DFT results

GGA-PBEsol gives monoclinic ZnGeAsSb (space group Cc) a volume per atom of 25 Å^3/atom.

PET-OMat-S (machine-learned potential) predicts that monoclinic AgSbTe (space group C2/m) has a volume per atom of 30 Å^3/atom.

HSE predicts that orthorhombic In3GaAs3Sb (space group Pmm2) has a volume per atom of 29 Å^3/atom.

HSE gives tetragonal MgRh2NiC (space group P4/mmm) a volume per atom of 12 Å^3/atom.

MACE-MPA-0 (machine-learned potential) predicts that monoclinic Rb2CaThO4 (space group P2/m) has a volume per atom of 19 Å^3/atom.

HSEsol gives trigonal CrHfAs2 (space group P-3m1) (-2% biaxial strain parallel to (0001)) a volume per atom of 18 Å^3/atom.

r²SCAN gives Sn3SiGe4 (space group Amm2) a volume per atom of 27 Å^3/atom.

GGA-PBEsol predicts that MoSSe (space group Pnma) has a volume per atom of 17 Å^3/atom.

r²SCAN gives tetragonal ZrNbSe4 (space group I-4m2) (uniaxially strained by -1% along [001]) a volume per atom of 24 Å^3/atom.

AM05 gives orthorhombic Rb2K3AgO2Te (space group Pmm2) a volume per atom of 32 Å^3/atom.

rev-vdW-DF2 gives orthorhombic SiS (space group Cmc21) a volume per atom of 22 Å^3/atom.

GFN1-xTB (tight binding) predicts that tetragonal Pb4CdTeSe4 (space group I4/m) has a volume per atom of 27 Å^3/atom.

LDA gives orthorhombic Ta3Nb5Pt2 (space group Amm2) a volume per atom of 17 Å^3/atom.

LDA predicts that tetragonal BaRuCoAs2 (space group I-4m2) has a volume per atom of 19 Å^3/atom.

MACE-MPA-0 (machine-learned potential) gives orthorhombic Al2BP3 (space group Imm2) (+2.25% biaxial strain parallel to (001)) a volume per atom of 18 Å^3/atom.

MS1 gives cubic Hf3ZnN (space group Pm-3m) a volume per atom of 17 Å^3/atom.